Computed values

compound, symmetry, method, remark, maximum zone-center phonon frequency (no LO-TO splitting) [1/cm]
LaNbC2, P4/mmm, MACE-MPA-0 (machine-learned potential), without LO-TO splitting, 539